ScTiAg [Cmcm, no. 63] / r2SCAN meta-GGA / ⟨V_Bader⟩(Sc): 12.4 Å^3 / ⟨V_Bader⟩(Ti): 19.6 Å^3 / ⟨V_Bader⟩(Ag): 24.9 Å^3
Y2Cu2In [P4/mbm, no. 127] / r2SCAN meta-GGA / C11: 115 GPa / C12: 59.5 GPa / C13: 61.1 GPa / C33: 104 GPa / C44: 43.6 GPa / C66: 31.9 GPa